Calculated properties

[HSE06] Zn3Ga2Ge3N8 in Cmm2: density of electronic states g(E) within roughly 0.4 eV on either side of the Fermi level = 0.005 states/eV per atom
[r2SCAN+SOC] TaTi5C4Si2 in P-3m1, neutral Ta vacancy defect (VTa), 48-atom supercell: density of electronic states g(E) within roughly 0.4 eV on either side of the Fermi level = 0.296 states/eV per atom
[PET-OMat-S (machine-learned potential)] Mn2FePtPd8 in Cm: isotropic shear modulus μ (Hill approximation) = 59.40 GPa, Hill-averaged Young's modulus = 157.8 GPa, ω_max(Γ) of the simulation cell = 224.1 cm-1, Voigt-Reuss-Hill Poisson ratio ν_VRH = 0.329, speed of sound (longitudinal, polycrystalline) = 4.554 km/s, polycrystalline transverse sound velocity = 2.300 km/s
[r2SCAN] TiMoVO6(100) surface in P42nm, 9.4 Å thick layer (remark: doubtful: the gap is so narrow that the bands may be crossed or inverted): calculated Eg (direct) = 0.133 eV
[LDA] Y2S2Se(100) surface in Immm, 12.0 Å thick layer: VBM depth below vacuum = 4.95 eV
[vdW-DF3-opt2] W2MoS4Te2, neutral Te-on-S antisite (site 4 of 4) in a sheet, 27-atom cell, from the pure elements (remark: doubtful: it includes the strain energy of another functional's geometry): formation energy = 1.16 eV
[r2SCAN+SOC] Rh3Bi2S2 in I213, Se substituting for S, 1 in 8: density of electronic states g(E) within roughly 0.4 eV on either side of the Fermi level = 0.538 states/eV per atom
[r2SCAN] WNi3Ga2 in P4/mmm: density of electronic states g(E) within roughly 0.4 eV on either side of the Fermi level = 0.631 states/eV per atom